{"formula": "sapphire (Al2O3)", "case": "Cl substituting for O (Cl_O), net spin 1 μB at charge 0 and 0 μB at charge -1", "xc": "HISS", "remark": "one charge is never the lowest (negative U); such values missed their lab check", "Franck–Condon energy E_FC in final charge state 0, from the ground-state geometry of initial charge state -1 [eV]": 2.05, "Huang–Rhys factor in charge state 0, starting from the geometry of charge state -1": 35, "energy of the effective phonon mode at charge 0, 1D configuration coordinate for the 0/-1 transition [meV]": 53, "Franck–Condon energy E_FC in final charge state -1, from the ground-state geometry of initial charge state 0 [eV]": 1.86, "Huang–Rhys factor in charge state -1, starting from the geometry of charge state 0": 29, "energy of the effective phonon mode at charge -1, 1D configuration coordinate for the 0/-1 transition [meV]": 59}
{"formula": "diamond (C)", "case": "substitutional Nb (Nb_C), net spin 1 μB at charge 0 and 2 μB at charge -1", "xc": "DD-r2SCAN", "remark": "such values missed their lab check", "Franck–Condon energy E_FC in final charge state 0, from the ground-state geometry of initial charge state -1 [eV]": 0.05, "Huang–Rhys factor in charge state 0, starting from the geometry of charge state -1": 0.67, "energy of the effective phonon mode at charge 0, 1D configuration coordinate for the 0/-1 transition [meV]": 73, "Franck–Condon energy E_FC in final charge state -1, from the ground-state geometry of initial charge state 0 [eV]": 0.05, "Huang–Rhys factor in charge state -1, starting from the geometry of charge state 0": 0.70, "energy of the effective phonon mode at charge -1, 1D configuration coordinate for the 0/-1 transition [meV]": 78}
{"formula": "beta-SiC", "case": "Sc substituting for Si (Sc_Si), net spin 1 μB at charge 0 and 0 μB at charge -1", "xc": "HISS", "remark": "such values missed their lab check", "Franck–Condon energy E_FC in final charge state 0, from the ground-state geometry of initial charge state -1 [eV]": 0.52, "Huang–Rhys factor in charge state 0, starting from the geometry of charge state -1": 9.1, "energy of the effective phonon mode at charge 0, 1D configuration coordinate for the 0/-1 transition [meV]": 53, "Franck–Condon energy E_FC in final charge state -1, from the ground-state geometry of initial charge state 0 [eV]": 0.57, "Huang–Rhys factor in charge state -1, starting from the geometry of charge state 0": 9.7, "energy of the effective phonon mode at charge -1, 1D configuration coordinate for the 0/-1 transition [meV]": 54}
{"formula": "bixbyite In2O3", "case": "Mo–H defect pair (Mo_In–H_i), on the In site with 6 O neighbours at a mean 2.19 Å, net spin 1 μB at charge +3 and 2 μB at charge +2", "xc": "r2SCAN", "remark": "the pair isn't bound at some charges; from an extrapolated curve; such values missed their lab check", "Franck–Condon energy E_FC in final charge state +2, from the ground-state geometry of initial charge state +3 [eV]": 0.75, "Huang–Rhys factor in charge state +2, starting from the geometry of charge state +3": 16}
{"formula": "monoclinic Ga2O3", "case": "Ca–vacancy defect pair (Ca_Ga–V_Ga), on the Ga site with 4 O neighbours at a mean 1.84 Å and the Ga site with 6 O neighbours at a mean 2.00 Å, net spin 1 μB at charge +1 and 2 μB at charge 0", "xc": "r2SCAN", "remark": "the same atoms are lower as another defect; the spin is unsure; may be a broken-symmetry spin state; from an extrapolated curve; such values missed their lab check", "Franck–Condon energy E_FC in final charge state +1, from the ground-state geometry of initial charge state 0 [eV]": 0.90, "Huang–Rhys factor in charge state +1, starting from the geometry of charge state 0": 25}
{"formula": "Si-I", "case": "F–O defect pair (F_i–O_i), net spin 1 μB at charge 0 and 0 μB at charge -1, in a metastable form at charge -1", "xc": "r2SCAN", "remark": "one charge is never the lowest (negative U); one charge would lose its carrier to a band; such values missed their lab check", "Franck–Condon energy E_FC in final charge state 0, from the ground-state geometry of initial charge state -1 [eV]": 0.12, "Huang–Rhys factor in charge state 0, starting from the geometry of charge state -1": 5.5, "energy of the effective phonon mode at charge 0, 1D configuration coordinate for the 0/-1 transition [meV]": 22, "Franck–Condon energy E_FC in final charge state -1, from the ground-state geometry of initial charge state 0 [eV]": 0.08, "Huang–Rhys factor in charge state -1, starting from the geometry of charge state 0": 3.6, "energy of the effective phonon mode at charge -1, 1D configuration coordinate for the 0/-1 transition [meV]": 21}
{"formula": "alpha-quartz SiO2", "case": "C–H defect pair (C_Si–H_i), net spin 1 μB at charge 0 and 0 μB at charge -1, in a metastable form at charge 0", "xc": "r2SCAN", "remark": "one charge is never the lowest (negative U); such values missed their lab check", "Franck–Condon energy E_FC in final charge state 0, from the ground-state geometry of initial charge state -1 [eV]": 2.10, "Huang–Rhys factor in charge state 0, starting from the geometry of charge state -1": 19, "energy of the effective phonon mode at charge 0, 1D configuration coordinate for the 0/-1 transition [meV]": 108, "Franck–Condon energy E_FC in final charge state -1, from the ground-state geometry of initial charge state 0 [eV]": 2.87, "Huang–Rhys factor in charge state -1, starting from the geometry of charge state 0": 30, "energy of the effective phonon mode at charge -1, 1D configuration coordinate for the 0/-1 transition [meV]": 92}
{"formula": "monoclinic HfO2", "sg": "#14", "case": "Y–vacancy defect pair (Y_Hf–V_O), on the O site with 3 Hf neighbours at a mean 2.08 Å, net spin 0 μB at charge -1 and 1 μB at charge -2", "xc": "HISS", "remark": "the pair isn't bound at some charges; from an extrapolated curve; such values missed their lab check", "Franck–Condon energy E_FC in final charge state -2, from the ground-state geometry of initial charge state -1 [eV]": 0.79, "Huang–Rhys factor in charge state -2, starting from the geometry of charge state -1": 19}
{"formula": "InGaZnO4", "sg": "#10", "case": "N–vacancy defect pair (N_O–V_Zn), with its cations ordered, on the O site with 2 Ga + 2 Zn neighbours at a mean 1.99 Å, net spin 1 μB at charge +2 and 2 μB at charge +1, in a metastable form at charge +2", "xc": "HSE06", "remark": "the same atoms are lower as another defect; such values missed their lab check", "Franck–Condon energy E_FC in final charge state +2, from the ground-state geometry of initial charge state +1 [eV]": 1.50, "Huang–Rhys factor in charge state +2, starting from the geometry of charge state +1": 61, "energy of the effective phonon mode at charge +2, 1D configuration coordinate for the +2/+1 transition [meV]": 22, "Franck–Condon energy E_FC in final charge state +1, from the ground-state geometry of initial charge state +2 [eV]": 1.77, "Huang–Rhys factor in charge state +1, starting from the geometry of charge state +2": 64, "energy of the effective phonon mode at charge +1, 1D configuration coordinate for the +2/+1 transition [meV]": 25}
{"formula": "BN", "sg": "#216", "case": "Fe substituting for B (Fe_B), net spin 5 μB at charge 0 and 4 μB at charge -1", "xc": "HISS", "remark": "such values missed their lab check", "Franck–Condon energy E_FC in final charge state 0, from the ground-state geometry of initial charge state -1 [eV]": 0.42, "Huang–Rhys factor in charge state 0, starting from the geometry of charge state -1": 3.1, "energy of the effective phonon mode at charge 0, 1D configuration coordinate for the 0/-1 transition [meV]": 128, "Franck–Condon energy E_FC in final charge state -1, from the ground-state geometry of initial charge state 0 [eV]": 0.43, "Huang–Rhys factor in charge state -1, starting from the geometry of charge state 0": 3.1, "energy of the effective phonon mode at charge -1, 1D configuration coordinate for the 0/-1 transition [meV]": 130}
{"formula": "wurtzite ZnO", "case": "C substituting for O (C_O), net spin 0 μB at charge +4 and 1 μB at charge +3", "xc": "DD-r2SCAN", "remark": "the same atoms are lower as another defect; one charge is never the lowest (negative U); an unsure charge correction; such values missed their lab check", "Franck–Condon energy E_FC in final charge state +4, from the ground-state geometry of initial charge state +3 [eV]": 1.27, "Huang–Rhys factor in charge state +4, starting from the geometry of charge state +3": 70, "energy of the effective phonon mode at charge +4, 1D configuration coordinate for the +4/+3 transition [meV]": 16, "energy of the effective phonon mode at charge +3, 1D configuration coordinate for the +4/+3 transition [meV]": 16, "FWHM at 0 K of the luminescence from hole capture by a centre of charge +3 [eV]": 0.39}
{"formula": "HfZrO4", "sg": "#7", "case": "W–H defect pair (W_Hf–H_i), net spin 2 μB at charge +1 and 1 μB at charge 0, in a metastable form at charge 0", "xc": "HISS", "remark": "such values missed their lab check", "Franck–Condon energy E_FC in final charge state +1, from the ground-state geometry of initial charge state 0 [eV]": 1.31, "Huang–Rhys factor in charge state +1, starting from the geometry of charge state 0": 36, "energy of the effective phonon mode at charge +1, 1D configuration coordinate for the +1/0 transition [meV]": 32, "Franck–Condon energy E_FC in final charge state 0, from the ground-state geometry of initial charge state +1 [eV]": 0.88, "Huang–Rhys factor in charge state 0, starting from the geometry of charge state +1": 28, "energy of the effective phonon mode at charge 0, 1D configuration coordinate for the +1/0 transition [meV]": 24}
{"formula": "beta-Si3N4", "sg": "P63/m", "case": "Hf on Si's site next to a vacancy of N, on the N site with 3 Si neighbours at a mean 1.73 Å, net spin 1 μB at charge +2 and 0 μB at charge +1", "xc": "DD-r2SCAN", "remark": "one charge is never the lowest (negative U); such values missed their lab check", "Franck–Condon energy E_FC in final charge state +1, from the ground-state geometry of initial charge state +2 [eV]": 1.72}
{"formula": "rutile TiO2", "sg": "P42/mnm", "case": "Mn on Ti's site, net spin 4 μB at charge +1 and 3 μB at charge 0", "xc": "HSE06", "remark": "the same atoms are lower as another defect; depends on the cell's size; from an extrapolated curve; such values missed their lab check", "Franck–Condon energy E_FC in final charge state +1, from the ground-state geometry of initial charge state 0 [eV]": 1.03, "Huang–Rhys factor in charge state +1, starting from the geometry of charge state 0": 34}
{"formula": "wurtzite GaN", "sg": "P63mc", "case": "O on N's site next to a vacancy of N, net spin 1 μB at charge +1 and 0 μB at charge 0", "xc": "HISS", "remark": "such values missed their lab check", "Franck–Condon energy E_FC in final charge state +1, from the ground-state geometry of initial charge state 0 [eV]": 0.87, "Huang–Rhys factor in charge state +1, starting from the geometry of charge state 0": 30, "energy of the effective phonon mode at charge +1, 1D configuration coordinate for the +1/0 transition [meV]": 25, "Franck–Condon energy E_FC in final charge state 0, from the ground-state geometry of initial charge state +1 [eV]": 0.84, "Huang–Rhys factor in charge state 0, starting from the geometry of charge state +1": 27, "energy of the effective phonon mode at charge 0, 1D configuration coordinate for the +1/0 transition [meV]": 27}
{"formula": "Si2N2O", "sg": "#36", "case": "P substituting for Si (P_Si), net spin 0 μB at charge -1 and 1 μB at charge -2", "xc": "r2SCAN", "remark": "it has rearranged away from the named sites; one charge is never the lowest (negative U); such values missed their lab check", "Franck–Condon energy E_FC in final charge state -1, from the ground-state geometry of initial charge state -2 [eV]": 2.28, "Huang–Rhys factor in charge state -1, starting from the geometry of charge state -2": 39, "energy of the effective phonon mode at charge -1, 1D configuration coordinate for the -1/-2 transition [meV]": 55, "energy of the effective phonon mode at charge -2, 1D configuration coordinate for the -1/-2 transition [meV]": 26, "FWHM at 0 K of the luminescence from hole capture by a centre of charge -2 [eV]": 0.56}
{"formula": "zinc-blende GaP", "sg": "F-43m", "case": "Rh on Ga's site, net spin 1 μB at charge +1 and 0 μB at charge 0", "xc": "r2SCAN", "remark": "the spin is unsure; a lower electronic state was found; such values missed their lab check", "Franck–Condon energy E_FC in final charge state +1, from the ground-state geometry of initial charge state 0 [eV]": 0.23, "Huang–Rhys factor in charge state +1, starting from the geometry of charge state 0": 22, "energy of the effective phonon mode at charge +1, 1D configuration coordinate for the +1/0 transition [meV]": 10, "Franck–Condon energy E_FC in final charge state 0, from the ground-state geometry of initial charge state +1 [eV]": 0.24, "Huang–Rhys factor in charge state 0, starting from the geometry of charge state +1": 16, "energy of the effective phonon mode at charge 0, 1D configuration coordinate for the +1/0 transition [meV]": 14}
{"formula": "HfSiO4", "sg": "#141", "case": "Mn substituting for Hf (Mn_Hf), net spin 4 μB at charge -1 and 5 μB at charge -2", "xc": "r2SCAN", "remark": "such values missed their lab check", "Franck–Condon energy E_FC in final charge state -1, from the ground-state geometry of initial charge state -2 [eV]": 1.07, "Huang–Rhys factor in charge state -1, starting from the geometry of charge state -2": 27, "energy of the effective phonon mode at charge -1, 1D configuration coordinate for the -1/-2 transition [meV]": 33, "Franck–Condon energy E_FC in final charge state -2, from the ground-state geometry of initial charge state -1 [eV]": 1.25, "Huang–Rhys factor in charge state -2, starting from the geometry of charge state -1": 33, "energy of the effective phonon mode at charge -2, 1D configuration coordinate for the -1/-2 transition [meV]": 32}
{"formula": "cubic CdTe", "case": "Pd substituting for Cd (Pd_Cd), net spin 3 μB at charge +1 and 2 μB at charge 0", "xc": "DD-r2SCAN", "remark": "such values missed their lab check", "Franck–Condon energy E_FC in final charge state +1, from the ground-state geometry of initial charge state 0 [eV]": 0.21, "Huang–Rhys factor in charge state +1, starting from the geometry of charge state 0": 28, "energy of the effective phonon mode at charge +1, 1D configuration coordinate for the +1/0 transition [meV]": 6, "Franck–Condon energy E_FC in final charge state 0, from the ground-state geometry of initial charge state +1 [eV]": 0.22, "Huang–Rhys factor in charge state 0, starting from the geometry of charge state +1": 28, "energy of the effective phonon mode at charge 0, 1D configuration coordinate for the +1/0 transition [meV]": 7}
{"formula": "zinc-blende SiGe", "case": "Zn substituting for Si (Zn_Si), an ordered alloy, net spin 1 μB at charge -1 and 0 μB at charge -2", "xc": "HSE06", "remark": "from an extrapolated curve; such values missed their lab check", "Franck–Condon energy E_FC in final charge state -1, from the ground-state geometry of initial charge state -2 [eV]": 0.06, "Huang–Rhys factor in charge state -1, starting from the geometry of charge state -2": 3.3}
{"formula": "hexagonal La2O3", "case": "Fe substituting for La (Fe_La), net spin 5 μB at charge 0 and 4 μB at charge -1", "xc": "HISS", "remark": "such values missed their lab check", "Franck–Condon energy E_FC in final charge state 0, from the ground-state geometry of initial charge state -1 [eV]": 1.98, "Franck–Condon energy E_FC in final charge state -1, from the ground-state geometry of initial charge state 0 [eV]": 1.37}
{"formula": "bromellite (BeO)", "case": "B substituting for Be (B_Be), net spin 1 μB at charge 0 and 0 μB at charge -1", "xc": "HSE06", "remark": "one charge is never the lowest (negative U); such values missed their lab check", "Franck–Condon energy E_FC in final charge state 0, from the ground-state geometry of initial charge state -1 [eV]": 2.52, "Huang–Rhys factor in charge state 0, starting from the geometry of charge state -1": 28, "energy of the effective phonon mode at charge 0, 1D configuration coordinate for the 0/-1 transition [meV]": 85, "Franck–Condon energy E_FC in final charge state -1, from the ground-state geometry of initial charge state 0 [eV]": 2.48, "Huang–Rhys factor in charge state -1, starting from the geometry of charge state 0": 24, "energy of the effective phonon mode at charge -1, 1D configuration coordinate for the 0/-1 transition [meV]": 99}
{"formula": "CaF2", "sg": "Fm-3m", "case": "interstitial F, net spin 1 μB at charge 0 and 0 μB at charge -1", "xc": "HSE06", "remark": "from an extrapolated curve; such values missed their lab check", "Franck–Condon energy E_FC in final charge state 0, from the ground-state geometry of initial charge state -1 [eV]": 2.04, "Huang–Rhys factor in charge state 0, starting from the geometry of charge state -1": 45}
{"formula": "cubic BAs", "sg": "#216", "case": "Ni substituting for B (Ni_B), net spin 3 μB at charge 0 and 2 μB at charge -1", "xc": "r2SCAN", "remark": "such values missed their lab check", "Franck–Condon energy E_FC in final charge state 0, from the ground-state geometry of initial charge state -1 [eV]": 0.15, "Huang–Rhys factor in charge state 0, starting from the geometry of charge state -1": 7.9, "energy of the effective phonon mode at charge 0, 1D configuration coordinate for the 0/-1 transition [meV]": 19, "Franck–Condon energy E_FC in final charge state -1, from the ground-state geometry of initial charge state 0 [eV]": 0.14, "Huang–Rhys factor in charge state -1, starting from the geometry of charge state 0": 7.5, "energy of the effective phonon mode at charge -1, 1D configuration coordinate for the 0/-1 transition [meV]": 19}
{"formula": "GaAlSb2", "sg": "#115", "case": "Ir substituting for Al (Ir_Al), an ordered alloy", "xc": "r2SCAN+rVV10 with HSE06 band edges", "remark": "a lower state may be missing; unreliable, as a larger cell changes the relaxation energy greatly", "relaxation energy for electron capture in charge state +1 [eV]": 0.19, "mean phonon energy E_ph for capture of an electron by the +1 charge state [meV]": 15}
{"formula": "diamond-cubic Ge", "sg": "Fd-3m", "case": "C on Ge's site next to C on Ge's site, net spin 0 μB at charge -2 and 1 μB at charge -3, in a metastable form at charge -2", "xc": "HISS", "remark": "a lower electronic state was found; the pair isn't bound at some charges; such values missed their lab check", "Franck–Condon energy E_FC in final charge state -2, from the ground-state geometry of initial charge state -3 [eV]": 0.17, "Huang–Rhys factor in charge state -2, starting from the geometry of charge state -3": 9.0, "energy of the effective phonon mode at charge -2, 1D configuration coordinate for the -2/-3 transition [meV]": 19, "Franck–Condon energy E_FC in final charge state -3, from the ground-state geometry of initial charge state -2 [eV]": 0.19, "Huang–Rhys factor in charge state -3, starting from the geometry of charge state -2": 9.3, "energy of the effective phonon mode at charge -3, 1D configuration coordinate for the -2/-3 transition [meV]": 20}
{"formula": "monoclinic ZrO2", "sg": "P21/c", "case": "Be on Zr's site, net spin 0 μB at charge 0 and 1 μB at charge -1, in a metastable form at charge -1", "xc": "r2SCAN", "remark": "it has rearranged away from the named sites; the same atoms are lower as another defect; one charge is never the lowest (negative U); from an extrapolated curve; such values missed their lab check", "Franck–Condon energy E_FC in final charge state 0, from the ground-state geometry of initial charge state -1 [eV]": 3.02, "Franck–Condon energy E_FC in final charge state -1, from the ground-state geometry of initial charge state 0 [eV]": 3.64}
{"formula": "ZB GaAs", "case": "vacancy–H defect pair (V_As–H_i), net spin 0 μB at charge 0 and 1 μB at charge -1, in a metastable form at charge 0 and -1", "xc": "HSE06", "remark": "one charge is never the lowest (negative U); such values missed their lab check", "Franck–Condon energy E_FC in final charge state 0, from the ground-state geometry of initial charge state -1 [eV]": 0.40, "Huang–Rhys factor in charge state 0, starting from the geometry of charge state -1": 34, "energy of the effective phonon mode at charge 0, 1D configuration coordinate for the 0/-1 transition [meV]": 11, "energy of the effective phonon mode at charge -1, 1D configuration coordinate for the 0/-1 transition [meV]": 12, "FWHM at 0 K of the luminescence from hole capture by a centre of charge -1 [eV]": 0.13}
{"formula": "2H-AlN", "case": "C–vacancy defect pair (C_N–V_Al), net spin 0 μB at charge 0 and 1 μB at charge -1, in a metastable form at charge 0", "xc": "HSE06", "remark": "one charge is never the lowest (negative U); the same atoms are lower as another defect; a lower electronic state was found; such values missed their lab check", "Franck–Condon energy E_FC in final charge state 0, from the ground-state geometry of initial charge state -1 [eV]": 0.45, "Huang–Rhys factor in charge state 0, starting from the geometry of charge state -1": 7.1, "energy of the effective phonon mode at charge 0, 1D configuration coordinate for the 0/-1 transition [meV]": 46, "Franck–Condon energy E_FC in final charge state -1, from the ground-state geometry of initial charge state 0 [eV]": 0.47, "Huang–Rhys factor in charge state -1, starting from the geometry of charge state 0": 6.7, "energy of the effective phonon mode at charge -1, 1D configuration coordinate for the 0/-1 transition [meV]": 55}
{"formula": "cubic Y2O3", "case": "Co substituting for Y (Co_Y), on the Y site with 6 O neighbours at a mean 2.28 Å, net spin 6 μB at charge +2 and 5 μB at charge +1, in a metastable form at charge +1", "xc": "r2SCAN", "remark": "the same atoms are lower as another defect; the spin is unsure; one charge would lose its carrier to a band; from an extrapolated curve; such values missed their lab check", "Franck–Condon energy E_FC in final charge state +2, from the ground-state geometry of initial charge state +1 [eV]": 0.65, "Huang–Rhys factor in charge state +2, starting from the geometry of charge state +1": 17}
{"formula": "MgO", "sg": "Fm-3m", "case": "Ga on Mg's site, net spin 0 μB at charge +1 and 1 μB at charge 0", "xc": "DD-r2SCAN", "remark": "one charge is never the lowest (negative U); from an extrapolated curve; such values missed their lab check", "Franck–Condon energy E_FC in final charge state 0, from the ground-state geometry of initial charge state +1 [eV]": 1.79, "Huang–Rhys factor in charge state 0, starting from the geometry of charge state +1": 25}
{"formula": "rhombohedral perovskite LaAlO3", "case": "Ni substituting for Al (Ni_Al), net spin 0 μB at charge +1 and 1 μB at charge 0", "xc": "r2SCAN", "remark": "such values missed their lab check", "Franck–Condon energy E_FC in final charge state +1, from the ground-state geometry of initial charge state 0 [eV]": 0.93, "Huang–Rhys factor in charge state +1, starting from the geometry of charge state 0": 20, "energy of the effective phonon mode at charge +1, 1D configuration coordinate for the +1/0 transition [meV]": 38, "Franck–Condon energy E_FC in final charge state 0, from the ground-state geometry of initial charge state +1 [eV]": 1.04, "Huang–Rhys factor in charge state 0, starting from the geometry of charge state +1": 22, "energy of the effective phonon mode at charge 0, 1D configuration coordinate for the +1/0 transition [meV]": 40}